Computed values

crystal & case & functional & remark & shortest nonbonded distance from adsorbate H to surface Cl [Å] & largest change in C-F bond length on adsorption [Å] & largest change in C-H bond length on adsorption [Å] \\
\hline
adsorbed CHF$_3$ on the Si$_{0.5}$Ge$_{0.5}$(100)-2×1 surface with singly Cl-terminated dimers (one Cl per dimer atom) & intact molecule, surface coverage 0.82 nm^-2 & r2SCAN+rVV10 & one random arrangement of the alloy & 2.95 & 0.002 & 0.000 \\